DFT results

Q: What does rev-vdW-DF2 give for a neutral La vacancy in a sheet of LaTe3 (32-atom cell, Te-rich) (remark: doubtful: it includes the strain energy of another functional's geometry)?
A: The ΔE_f is 1.98 eV.

Task: estimate the MACE-MPA-0 (machine-learned potential) result for YSc2Al2GaN6 (space group C2).
Answer: atomic volume 10.9 Å3/atom

Task: estimate the GGA-PBEsol result for V_Ga× in ScInGa2O6 (space group P-3m1) (30-atom cell).
Answer: average outward displacement of the defect's nearest neighbors 0.118 Å and maximum change in position of a host atom 0.212 Å

Task: estimate the PET-OMAD-S+D3(BJ) (machine-learned potential) result for the InAl2P3(11-20) surface (space group P3m1) (4.0 Å film).
Answer: surface energy γ 0.98 J m⁻²

Task: estimate the RPBE+D3 result for the Cu3Au-type LiAu3(111) surface (6.9 Å film).
Answer: calculated band gap 0.00 eV

Task: estimate the PBE0 result for As_Ga× (next to 4 As) in In2Ga2As3Sb (space group Pm) (32-atom cell).
Answer: calculated maximum bandgap in the neighbourhood of the Fermi energy 1.366 eV and calculated E_gap (HOMO-LUMO) 1.366 eV

Task: estimate the optB88-vdW result for the D022 NbAl3(100) surface (3.8 Å film).
Answer: work function φ 4.32 eV

Experiment gives Cu (Fm-3m) a mean surface energy of 1.7 J/m² (approximate, solid-vapour).
Task: estimate the GGA-PBEsol result for the fcc Cu(110) surface (11.3 Å film).
Answer: surface energy γ 1.92 J m⁻²

Q: What does SCAN give for MoWCSi (space group P31m) (remark: doubtful: it includes the strain energy of another functional's geometry)?
A: The E_form is 0.02 eV atom⁻¹.

Q: What does r²SCAN+D3(BJ) give for a 2D form of SiSSe (space group P3m1) (1 layer)?
A: The average nearest-neighbor distance is 2.369 Å, the z_max − z_min of the atomic positions is 2.732 Å and the unit-cell edge length a is 3.380 Å.

Q: What does PBE+D3(BJ) give for Fe_Mo (site 1 of 3) in Mo2S3Se (space group P-6m2) (1 in 12)?
A: The substitutional energy is 2.54 eV.

Task: estimate the r²SCAN result for SnGeSi14 (space group Cm).
Answer: average distance from Ge to its 4 nearest neighbors 2.405 Å and average distance from Sn to its 4 nearest neighbors 2.525 Å

Task: estimate the GGA-PBE result for the Rb2PdC2(11-20) surface (space group P-3m1) (5.5 Å film).
Answer: ionization energy 1.55 eV

Task: estimate the mBJ result for ScInAl2O6 (space group Cm).
Answer: harmonic mean of the directional hole effective masses 4.325 m0

Task: estimate the LDA result for the PbCdSeTe(11-20) surface (space group R3m) (6.4 Å film).
Answer: surface energy γ 0.40 J m⁻²

As measured, TaV2 (Fd-3m) has a = 7.16 Å (MgCu2 type, neutron diffraction).
Q: What does r²SCAN give for TaV2 Laves phase (space group Fd-3m)?
A: The unit-cell edge length a is 7.102 Å.

Task: estimate the PET-OMat-S (machine-learned potential) result for Li_Zn (site 2 of 3) in 6H-ZnS (1 in 18).
Answer: substitutional energy 0.00 eV

Q: What does GGA-PBE give for a (010) film of TiPtSi2 (about 13 Å thick (on the ordered crystal's own axes), with Ir for the outermost Pt) (remark: doubtful)?
A: The electronic DOS in a window of about ±0.2 eV centered on the Fermi energy is 0.592 states/eV per atom.

Q: What does GGA-PBEsol give for C substituting for N (next to 3 Al and 1 Ga) in Ga4AlN3P2 (space group Cm) (1 in 9)?
A: The substitutional energy is 1.98 eV.

Task: estimate the GGA-PBEsol result for Y2ScInF12 (space group I-42m).
Answer: atomic volume 18.7 Å3/atom

Q: What does TPSS give for MgZn3S3Se (space group Cm) (remark: doubtful: it includes the strain energy of another functional's geometry)?
A: The E_form is -0.91 eV atom⁻¹.

Q: What does RPBE give for LiTiO2 (space group I41/amd)?
A: The electronic DOS in a window of about ±0.4 eV centered on the Fermi energy is 0.321 states/eV per atom.

Task: estimate the GGA-PBE result for the In3Al2As4Sb(010) surface (space group Cm) (4.3 Å film).
Answer: calculated band gap 1.59 eV

In experiments on GaN (P63mc), the ionisation energy is 7.5 eV (p-type; sum of electron affinity and band gap).
Task: estimate the HSE06@PBE result for the zinc-blende GaN(110) surface (4.8 Å film).
Answer: ionization energy 6.45 eV